In the lab, unstrained Zn2In2S5 (IIIa, R3m) shows a band gap of 2.5 eV (300 K, direct, E perpendicular to c, reflection). At the HSE06+D3 level, Zn2In2S5 in R3m (-0.75% biaxial strain in the (11-20) plane) shows a calculated bandgap energy of 1.10 eV.
At the rVV10 level, Ti2ZrSe2Te4 in P3m1 (-1.6% biaxial strain in the (0001) plane) shows a calculated bandgap energy of 0.00 eV.